We ran MACE-MPA-0 (machine-learned potential) on PdNi2Al3 in P4/mmm and found that its heat of formation is -0.73 eV/atom.
We ran HSE06 on RbKMnF6 in F-43m and found that its heat of formation is -2.80 eV/atom.
We ran rVV10 on Pt5S3Se5Te2 in P3m1 and found that its heat of formation is -0.35 eV/atom.
When Sr2CdPAs in Cmc21 is calculated with r²SCAN, the heat of formation is -1.13 eV/atom.
We ran MACE-MPA-0 (machine-learned potential) on Mg3TiCo3Rh in I212121 and found that its heat of formation is -0.17 eV/atom.
We ran LDA on LaVO4 (lanthanum orthovanadate) in I41/a (remark: doubtful: it includes the strain energy of another functional's geometry) and found that its heat of formation is -3.36 eV/atom.
When In2TeS in Ima2 is calculated with r²SCAN, the heat of formation is -0.46 eV/atom.
When PdNiSi2 in P21/m is calculated with PBEsol, the heat of formation is -0.59 eV/atom.
We ran r²SCAN+SOC on TiPt2Zn2 in C2/m (remark: doubtful: it includes the strain energy of another functional's geometry) and found that its heat of formation is -0.66 eV/atom.
When TaNbN in P-3m1 is calculated with mBEEF (remark: doubtful: it includes the strain energy of another functional's geometry), the heat of formation is -0.79 eV/atom.
When Sn6AsTe3S2 in C2/m is calculated with r²SCAN, the heat of formation is -0.24 eV/atom.
We ran vdW-DF-C09 on Mg3La in P63/mmc (remark: doubtful: it includes the strain energy of another functional's geometry) and found that its heat of formation is -0.07 eV/atom. Experimentally, Mg3La (Fm-3m) has a formation enthalpy of -12.9 kcal/mol (298 K).
When HfTiS4 in P21 is calculated with SCAN+rVV10 (remark: doubtful: it includes the strain energy of another functional's geometry), the heat of formation is -1.57 eV/atom.
We ran vdW-DF2 on Fe12GaSn in P2/m (remark: doubtful: it includes the strain energy of another functional's geometry) and found that its heat of formation is 0.08 eV/atom.
When Cs2SnBr3ClI2 in Fmm2 is calculated with SCAN+rVV10 (remark: doubtful: it includes the strain energy of another functional's geometry), the heat of formation is -1.51 eV/atom.
We ran SevenNet-l3i5+D3(BJ) (machine-learned potential) on HfZr3S8 in R-3m and found that its heat of formation is -1.64 eV/atom.
We ran HSE06 on Al5P3AsSb in R3m and found that its heat of formation is -0.57 eV/atom.
We ran HSE06 on AgAlTe2 in P21/c and found that its heat of formation is -0.45 eV/atom.
When Tl4CdHgSi2Te8 in P-42m is calculated with PET-OMat-S (machine-learned potential), the heat of formation is -0.26 eV/atom.
When HfZrSn in P-62m is calculated with HSE06 (remark: doubtful: it includes the strain energy of another functional's geometry), the heat of formation is -0.51 eV/atom.
When MgYZn in P-62m is calculated with r²SCAN, the heat of formation is -0.33 eV/atom.
We ran PBEsol on Ni4CuAl5 in P4/mmm and found that its heat of formation is -0.59 eV/atom.
We ran HSE06 on BaPb2S3 in P-3m1 and found that its heat of formation is -1.14 eV/atom.
When MgCd2HgTe4 in P3m1 is calculated with r²SCAN, the heat of formation is -0.59 eV/atom.